Calculated properties

Crystal; Symmetry; System; Method; Result
epsilon-Au3In (001) surface; -; d_slab = 10.3 Å; r²SCAN; "mean nearest-neighbour distance 2.806 angstrom; geometric slab thickness excluding atomic radii 8.348 angstrom; shortest interatomic distance 2.790 angstrom"
intermetallic Au3AgSn2 (010) surface; Cmcm, orthorhombic; d_slab = 7.6 Å; r²SCAN; "mean nearest-neighbour distance 2.760 angstrom; geometric slab thickness excluding atomic radii 5.925 angstrom; shortest interatomic distance 2.739 angstrom"
zirconium niobium nitride ZrNb2N; P4/nmm, tetragonal; (101) face, d_slab = 9.4 Å; r²SCAN; "mean nearest-neighbour distance 2.292 angstrom; geometric slab thickness excluding atomic radii 8.130 angstrom; shortest interatomic distance 2.041 angstrom"
intermetallic FeCo2Pt (100) surface; I-4m2, tetragonal; d_slab = 5.4 Å; r²SCAN; "mean nearest-neighbour distance 2.527 angstrom; geometric slab thickness excluding atomic radii 3.743 angstrom; shortest interatomic distance 2.459 angstrom"
intermetallic Fe3Pt2Ni (110) surface; P4/mmm, tetragonal; d_slab = 7.5 Å; PBEsol; "mean nearest-neighbour distance 2.495 angstrom; geometric slab thickness excluding atomic radii 5.678 angstrom; shortest interatomic distance 2.354 angstrom"
zirconium titanium ruthenium nitride Zr2TiRuN4; P21/m, monoclinic; (100) face, d_slab = 10.2 Å; r²SCAN; "mean nearest-neighbour distance 2.070 angstrom; geometric slab thickness excluding atomic radii 9.948 angstrom; shortest interatomic distance 1.914 angstrom"
alpha-rhombohedral B (10-11) surface; -; d_slab = 12.0 Å; r²SCAN; "mean nearest-neighbour distance 1.702 angstrom; geometric slab thickness excluding atomic radii 10.69 angstrom; shortest interatomic distance 1.584 angstrom"
niobium molybdenum germanide Nb6Mo5Ge; Immm, orthorhombic; (001) face, d_slab = 13.5 Å; r²SCAN; "mean nearest-neighbour distance 2.721 angstrom; geometric slab thickness excluding atomic radii 11.32 angstrom; shortest interatomic distance 2.628 angstrom"
Pt3SSe2Te3; Cm, monoclinic; isolated sheet, 1-layer slab; r2SCAN+rVV10; "mean nearest-neighbour distance 2.551 angstrom; thickness between the outermost atoms 2.834 angstrom; cell parameter a 3.803 angstrom; b-axis lattice constant 19.75 angstrom"
MgHf3Pt2; Pmc21; (010) surface, 8.0 Å film; r²SCAN; "mean nearest-neighbour distance 2.644 angstrom; geometric slab thickness excluding atomic radii 6.812 angstrom; shortest interatomic distance 2.585 angstrom"
manganese tin sulfide MnSnS4; P2/m, monoclinic; isolated sheet, 3-layer slab; rVV10; "mean nearest-neighbour distance 2.427 angstrom; thickness between the outermost atoms 13.94 angstrom; mean interlayer spacing ⟨d⟩ 5.545 angstrom"
intermetallic MoCo2Pt; -; thin (100)-oriented layer, ~7 Å thick, outermost Co replaced by Ir; PBEsol; "mean nearest-neighbour distance 2.532 angstrom; thickness between the outermost atoms 5.625 angstrom; d_NN between a substituted site and the rest of the film 2.508 angstrom"